DFT results

r2SCAN+U predicts that Cr2GaO6 (P42/mnm, tetragonal) has an avg. Bader vol. (Ga) of 6.8 Å3, an avg. Bader vol. (Cr) of 6.6 Å3 and an avg. Bader vol. (O) of 11.1 Å3.
r2SCAN+U gives AcCr3B4O12 (R32, rhombohedral) an electric field gradient Vzz at Cr of 1.40 ×10²¹ V/m², an EFG asymmetry parameter η at the Cr site of 0.23, a magnitude of the Cr quadrupole coupling constant of 5.09 MHz, a highest pure quadrupole resonance frequency of chromium of 2.57 MHz, an electric field gradient Vzz at Ac of -14.7 ×10²¹ V/m² and an EFG asymmetry parameter η at the Ac site of 0.00.
r2SCAN+U gives CsVS2O8 (P-3, trigonal) an energy separation between the spin-up and spin-down valence band maxima of 1.56 eV and an opposite-spin conduction band edge above the CBM of 1.29 eV.
r2SCAN meta-GGA predicts that Hf4AuC2 (Cmcm) has a free-carrier plasma energy without interband screening of 3.35 eV, a minimum unscreened plasma energy over polarizations of 2.23 eV, a lowest plasmon energy of 15.95 eV, a −Re(ε)/Im(ε) at a wavelength of 633 nm of 0.08, a solar absorptance of an opaque sample of 49 % and a visible light transmittance of a 10 nm film of 41 %.
r2SCAN meta-GGA predicts that NiSc3 (Immm, orthorhombic) has a V/N of 20 Å3/atom.
r2SCAN+rVV10 predicts that BSe (Fmm2, orthorhombic) (remark: elastically unstable) has a crystal density of 4.52 g/cc.
r2SCAN+U predicts that Cr2YBaO8 (C2, monoclinic) has a B/G ratio of 2.38, a speed of sound (longitudinal) of 4.77 km/s, a speed of sound (transverse waves) of 2.48 km/s, a Debye-averaged speed of sound of 2.77 km/s, a Debye characteristic temperature of 320 K and a minimum lattice thermal conductivity of 0.81 W/mK.
r2SCAN+rVV10 predicts that SnPu3Tl3S8 (R-3m, rhombohedral) has an enthalpy of formation of -1.3 eV/atom.